non-crystalline SiO2 with 4.1 surface OH groups per square nanometer, reaction O-H* + RuO4 → O-RuO3(OH)* at a full inhibitor layer of acetic acid (bound by AcOH + OH* → C2H3O2* + H2O; 3.4 per nm²), supercell area of 1.45 nm²
functional: r²SCAN+rVV10
remark: one patch of a glass that a learned potential made; the slab has a lower form
Bader charge of the reacting H atom at the transition state: 0.65 e
Bader charge of the reacting Ru atom at the transition state: 2.45 e